crystal, system, functional, remark, O 1s core-electron binding energy shift (ΔCEBE) relative to O bound to Mo in an isolated MoOCl4 molecule [eV]
clean anatase TiO2(101) surface, "O atom (bonded to Mo) of intact adsorbed MoOCl4, at a coverage of 0.86/nm²", PBEsol ΔSCF on r2SCAN+rVV10 geometries, "not checked against measurements; partly dissociated, with a bond stretched by over 18%; at best metastable, as a reacted form is lower", -1.99